Q: What does GGA-PBEsol give for pyrochlore Sc2Si2O7 (+6.75% shear strain between [001] and [110])?
A: The me* is 2.21 m₀.

Task: estimate the r²SCAN+D3(BJ) result for trigonal Sn3HfS8 (P3m1).
Answer: me* 0.50 m₀

Q: What does TASK give for orthorhombic InCsTe2 (Ama2)?
A: The me* is 1.18 m₀.

Q: What does r²SCAN give for monoclinic AlGa4In3P8 (Pm) (+4.5% shear strain between [100] and [010])?
A: The me* is 0.15 m₀.

Task: estimate the HSE06 result for monoclinic Al2Ga2NP3 (Cm).
Answer: me* 0.33 m₀

Q: What does r²SCAN+rVV10 give for triclinic Nb2O5 (P-1)?
A: The me* is 1.07 m₀.
Measurements on Nb2O5 (α) find an electron mass of 4 m_e (oxygen-deficient, n-type, Seebeck effect).

Q: What does r²SCAN+D3(BJ) give for rhombohedral InBiS3 (R3m) (on the lattice of BiInSe3)?
A: The me* is 0.29 m₀.

Task: estimate the HSEsol result for tetragonal Mg4S2SeTe (P-4m2).
Answer: me* 0.26 m₀

Q: What does GGA-PBEsol give for Na3TaS4 (I-42m)?
A: The me* is 1.03 m₀.

Task: estimate the rev-vdW-DF2 result for BTe (Fmm2) (+1.12% shear strain between [010] and [100]) (remark: doubtful).
Answer: me* 0.30 m₀

Q: What does GGA-PBEsol give for trigonal FeCdRbCsH6 (P3m1) (on the lattice of CsRbMgFeH6) (remark: doubtful)?
A: The me* is 1.80 m₀.

Task: estimate the mBJ result for tetragonal BiYO4 (I4_1/amd).
Answer: me* 0.41 m₀

Task: estimate the r²SCAN result for rhombohedral TiLa2SrO6 (R-3) (remark: doubtful).
Answer: me* 2.00 m₀

Q: What does BEEF-vdW give for orthorhombic SiO2 (P2_12_12_1) (+2% biaxial strain in the (010) plane)?
A: The me* is 0.56 m₀.
In the lab, SiO2 (amorphous) shows an electron mass of 0.5 m_e (film, tunnelling effective mass, thermally grown thin oxide, Fowler-Nordheim tunnelling).

Q: What does TASK give for orthorhombic Al2NP (Pmma) (remark: doubtful: the cells may differ in a second way, such as a distortion that only some of them made, so their differences needn't come from the stated change)?
A: The me* is 0.50 m₀.

Q: What does r²SCAN give for Ba2SrCaS4 (P2/m) (remark: doubtful)?
A: The me* is 0.45 m₀.